* amorphous Al80Ge20 oxide: r2SCAN+rVV10 (remark: a learned potential made the glass) density d 3.57 g cm⁻³
* ZrO₂-Y₂O₃-Nb₂O₅ glass (molar ratio 79.5:13.9:6.6): r2SCAN+rVV10 (remark: a learned potential made the glass) volumetric mass density 5.410 g cm⁻³, tensile modulus 125.070 GPa, average number of nearest neighbors per cation 6.539, average bond distance 2.162 Å, formation energy E_f -3.617 eV/atom
* amorphous Ge9Ag5Te66S20: r2SCAN+rVV10 (remark: a learned potential made the glass) density d 5.33 g cm⁻³
* SiO₂-P₂O₅-Al₂O₃ glass (molar ratio 78:14:7.9): r2SCAN+rVV10 (remark: a learned potential made the glass) volumetric mass density 2.330 g cm⁻³, tensile modulus 62.685 GPa, average number of nearest neighbors per cation 4.035, average bond distance 1.620 Å, formation energy E_f -2.805 eV/atom
* HfO₂-La₂O₃-Sc₂O₃ glass (molar ratio 58.2:26.2:15.6): r2SCAN+rVV10 (remark: a learned potential made the glass) density d 7.06 g cm⁻³
* Ta₂O₅-TiO₂-GeO₂ glass (molar ratio 61.3:22.6:16.1): r2SCAN+rVV10 (remark: a learned potential made the glass) volumetric mass density 7.021 g cm⁻³, tensile modulus 106.753 GPa, average number of nearest neighbors per cation 5.586, average bond distance 1.948 Å, formation energy E_f -2.936 eV/atom
* Se₇₁As₁₆Sn₁₃ glass: r2SCAN+rVV10 (remark: a learned potential made the glass) density d 4.59 g cm⁻³
* GeO₂-doped SiO₂ glass (9 mol% GeO₂): r2SCAN+rVV10 (remark: a learned potential made the glass) volumetric mass density 2.334 g cm⁻³, tensile modulus 65.905 GPa, average number of nearest neighbors per cation 4.000, average bond distance 1.632 Å, formation energy E_f -2.858 eV/atom
* La₂O₃-Ta₂O₅-BaO glass (molar ratio 53.8:34.9:11.3): r2SCAN+rVV10 (remark: a learned potential made the glass) density d 7.04 g cm⁻³
* glassy Mo₅₁W₄₉: r²SCAN (remark: a learned potential made the glass; some cells are partly ordered) density d 14.2 g cm⁻³
* Ge₄₇Se₂₉Te₁₅Sb₉ glass: r2SCAN+rVV10 (remark: a learned potential made the glass) volumetric mass density 5.185 g cm⁻³, tensile modulus 32.196 GPa, mean coordination number (MCN) 3.050, average bond distance 2.568 Å, formation energy E_f -0.027 eV/atom
* glassy Ni₆₇Si₃₃: r²SCAN (remark: a learned potential made the glass) density d 7.33 g cm⁻³